Simulation summary

With harmonic transition-state theory on optB88-vdW//rev-vdW-DF2, we obtain for the reaction HCOOH* + Cl* → HCOO* + HCl* on Ru(0001) precovered with 5.9 Cl per nm² (1.02 nm² cell) (remark: the same calculation in rev-vdW-DF2 missed its lab check on clean surfaces' barriers; the saddle is mainly another motion than the bond's breaking) a log₁₀(k_1/s⁻¹), forward step, per site with θ = 1 for each adsorbed reactant, T = 200 °C of 3.5, a log₁₀(k_1/s⁻¹), forward step, per site with θ = 1 for each adsorbed reactant, T = 300 °C of 5.0, a log₁₀(k_1/s⁻¹), forward step, per site with θ = 1 for each adsorbed reactant, T = 400 °C of 6.0 and a log10 of the reverse rate constant in s⁻¹ at 300 °C, per site at unit coverages of 7.1.